We ran r2SCAN+rVV10 on the reaction O-SiMe3* + AlMe3 → O-AlMe2* + SiMe4 (inhibitor's displacement; following O-H* + SiMe3(NMe2) → O-SiMe3* + HNMe2; the grafted Si is bonded to one O of the surface) on α-cristobalite SiO₂(101) terminated by 4.9 non-geminal single silanol groups per nm² (cell cross-section 1.63 nm² parallel to the surface) and found that its transition-state interatomic distance of the Al–O bond made in the reaction is 1.84 Å, its transition-state interatomic distance of the Si–C bond made in the reaction is 2.40 Å, its R(Si-O) in the transition-state geometry, bond broken is 2.11 Å, its R(Al-C) in the transition-state geometry, bond broken is 2.05 Å and its lower bound on ν_imag at the transition state is 191 cm⁻¹. We ran r2SCAN+rVV10 on the reaction AlMe2(OiPr) → AlMe2* + OiPr* (AlMe2(OiPr) = isopropoxodimethylaluminium) on Mo (110), bare (cell footprint 1.12 nm²) (remark: other bonds change too) and found that its Al–O separation at the saddle point for the bond that breaks is 2.57 Å and its lower bound on ν_imag of the transition state is 209 cm⁻¹. When the reaction AlMe2(OiPr) → AlMe(OiPr)* + Me* (AlMe2(OiPr) = isopropoxodimethylaluminium) on amorphous HfO₂ with 6.7 OH per 100 Å² of surface (cell footprint 1.19 nm²) is calculated with r2SCAN+rVV10 (remark: one patch of a glass that a learned potential made), the dTS(Al–O) of the bond formed in the reaction is 1.83 Å, the dTS(C–Hf) of the bond formed in the reaction is 2.37 Å, the Al–C separation at the saddle point for the bond that breaks is 2.62 Å and the lower bound on ν_imag of the transition state is 114 cm⁻¹.